## TiNbCP [P-6m2]
r2SCAN results
mean Bader basin volume (Ti): 8.6 Å³
mean Bader basin volume (Nb): 12.1 Å³
mean Bader basin volume (C): 12.7 Å³
mean Bader basin volume (P): 18.8 Å³

## HfNbZn [Amm2, #38]
r2SCAN results
mean Bader basin volume (Hf): 16.4 Å³
mean Bader basin volume (Nb): 19.1 Å³
mean Bader basin volume (Zn): 18.1 Å³

## Mg(H₂PO₄)₂·2H₂O [P2₁/c, #14]
r²SCAN+rVV10 results
mean Bader basin volume (Mg): 4.7 Å³
mean Bader basin volume (H): 1.4 Å³
mean Bader basin volume (P): 2.8 Å³
mean Bader basin volume (O): 16.1 Å³

## K₂Cu₂TeO₆ [C2/m, #12]
r²SCAN+U results
mean Bader basin volume (K): 18.4 Å³
mean Bader basin volume (Cu): 10.4 Å³
mean Bader basin volume (Te): 8.7 Å³
mean Bader basin volume (O): 14.3 Å³

## ZnAl₂I₈ [C2/m, #12]
r²SCAN+rVV10 results
mean Bader basin volume (Zn): 13.5 Å³
mean Bader basin volume (Al): 6.8 Å³
mean Bader basin volume (I): 49.3 Å³

## Au₂Al [Cmc2₁, #36]
r2SCAN results
mean Bader basin volume (Au): 21.9 Å³
mean Bader basin volume (Al): 6.5 Å³

## Ca₂AuSn₂ [C2/m, #12]
r2SCAN results
mean Bader basin volume (Ca): 15.3 Å³
mean Bader basin volume (Au): 31.3 Å³
mean Bader basin volume (Sn): 35.3 Å³

## NbRu₆Al₅ [Immm, #71]
r2SCAN results
mean Bader basin volume (Nb): 11.8 Å³
mean Bader basin volume (Ru): 21.0 Å³
mean Bader basin volume (Al): 5.3 Å³

## CsReBr₄ [Pbca, #61]
r²SCAN+rVV10 results
mean Bader basin volume (Cs): 37.7 Å³
mean Bader basin volume (Re): 17.5 Å³
mean Bader basin volume (Br): 36.3 Å³

## V₁₂CuGe₃ [Pmmm, #47]
r2SCAN results
mean Bader basin volume (V): 11.8 Å³
mean Bader basin volume (Cu): 16.0 Å³
mean Bader basin volume (Ge): 18.3 Å³

## TlCd3O4 [Pmn21]
r2SCAN results
mean Bader basin volume (Tl): 22.2 Å³
mean Bader basin volume (Cd): 18.2 Å³
mean Bader basin volume (O): 14.7 Å³

## Zn₃InSb₃ [R-3, #148]
r²SCAN+rVV10 results
mean Bader basin volume (Zn): 17.1 Å³
mean Bader basin volume (In): 22.8 Å³
mean Bader basin volume (Sb): 33.9 Å³

## K₂LaBiTe₄ [P2/m, #10]
r²SCAN+rVV10 results
mean Bader basin volume (K): 22.7 Å³
mean Bader basin volume (La): 23.7 Å³
mean Bader basin volume (Bi): 27.0 Å³
mean Bader basin volume (Te): 50.9 Å³

## CaPt₂In [P6₃/mmc, #194]
r2SCAN results
mean Bader basin volume (Ca): 12.7 Å³
mean Bader basin volume (Pt): 24.9 Å³
mean Bader basin volume (In): 18.9 Å³

## Sc₂TiO₅ [Cmc2₁, #36]
r2SCAN results
mean Bader basin volume (Sc): 8.6 Å³
mean Bader basin volume (Ti): 7.2 Å³
mean Bader basin volume (O): 15.1 Å³

## VMoPd₄ [Pmmm, #47]
r2SCAN results
mean Bader basin volume (V): 10.5 Å³
mean Bader basin volume (Mo): 13.6 Å³
mean Bader basin volume (Pd): 15.9 Å³

## Cs₂Na₃InO₄ [P2₁/c, #14]
r2SCAN results
mean Bader basin volume (Cs): 34.1 Å³
mean Bader basin volume (Na): 8.6 Å³
mean Bader basin volume (In): 15.7 Å³
mean Bader basin volume (O): 19.5 Å³

## Y2Ga3Al3(BO3)8 [P1]
r2SCAN results
mean Bader basin volume (Y): 12.5 Å³
mean Bader basin volume (Ga): 6.8 Å³
mean Bader basin volume (Al): 3.2 Å³
mean Bader basin volume (B): 1.4 Å³
mean Bader basin volume (O): 12.7 Å³

## Mg₃InTe₄ [I-42m, #121]
r²SCAN+rVV10 results
mean Bader basin volume (Mg): 7.7 Å³
mean Bader basin volume (In): 30.2 Å³
mean Bader basin volume (Te): 57.1 Å³

## FeNi₅Al₂ [Pbam, #55]
r2SCAN results
mean Bader basin volume (Fe): 11.2 Å³
mean Bader basin volume (Ni): 13.6 Å³
mean Bader basin volume (Al): 5.3 Å³

## Ta₂NbMn₉ [P1, #1]
r2SCAN results
mean Bader basin volume (Ta): 16.2 Å³
mean Bader basin volume (Nb): 16.0 Å³
mean Bader basin volume (Mn): 13.4 Å³

## NaHgRhF6 [P-31c]
r2SCAN results
mean Bader basin volume (Na): 7.7 Å³
mean Bader basin volume (Hg): 18.8 Å³
mean Bader basin volume (Rh): 12.0 Å³
mean Bader basin volume (F): 14.3 Å³

## (NH₄)₂HAsO₄ [P2₁/c, #14]
r²SCAN+rVV10 results
mean Bader basin volume (N): 16.9 Å³
mean Bader basin volume (H): 2.4 Å³
mean Bader basin volume (As): 8.2 Å³
mean Bader basin volume (O): 18.1 Å³

## Cr2SeS2 [Immm]
r2SCAN results
mean Bader basin volume (Cr): 10.0 Å³
mean Bader basin volume (Se): 29.6 Å³
mean Bader basin volume (S): 22.7 Å³

## RbKCdH₄ [Cmcm, #63]
r2SCAN results
mean Bader basin volume (Rb): 30.4 Å³
mean Bader basin volume (K): 24.0 Å³
mean Bader basin volume (Cd): 27.5 Å³
mean Bader basin volume (H): 15.2 Å³

## SrLa₂Fe₆Si₆ [I4/mmm, #139]
r2SCAN results
mean Bader basin volume (Sr): 17.6 Å³
mean Bader basin volume (La): 20.4 Å³
mean Bader basin volume (Fe): 14.1 Å³
mean Bader basin volume (Si): 19.5 Å³

## Cs₃ErSc₂Te₆ [C2/m, #12]
r²SCAN+rVV10 results
mean Bader basin volume (Cs): 38.7 Å³
mean Bader basin volume (Er): 17.1 Å³
mean Bader basin volume (Sc): 12.2 Å³
mean Bader basin volume (Te): 46.4 Å³

## KCuZrTe₂Se [Cmcm, #63]
r²SCAN+rVV10 results
mean Bader basin volume (K): 20.7 Å³
mean Bader basin volume (Cu): 14.6 Å³
mean Bader basin volume (Zr): 14.5 Å³
mean Bader basin volume (Te): 40.3 Å³
mean Bader basin volume (Se): 29.8 Å³

## MgNiGa₂ [Cmcm, #63]
r2SCAN results
mean Bader basin volume (Mg): 6.2 Å³
mean Bader basin volume (Ni): 17.7 Å³
mean Bader basin volume (Ga): 18.5 Å³

## Cs3(NH3)4H3 [I-43d]
r2SCAN results
mean Bader basin volume (Cs): 37.5 Å³
mean Bader basin volume (N): 20.3 Å³
mean Bader basin volume (H): 5.8 Å³

## FrCmTe2 [R-3m]
r²SCAN+rVV10 results
mean Bader basin volume (Fr): 44.7 Å³
mean Bader basin volume (Cm): 22.6 Å³
mean Bader basin volume (Te): 48.7 Å³

## Ra₂NiF₆ [I4/mmm, #139]
r²SCAN+U results
mean Bader basin volume (Ra): 26.0 Å³
mean Bader basin volume (Ni): 8.7 Å³
mean Bader basin volume (F): 13.6 Å³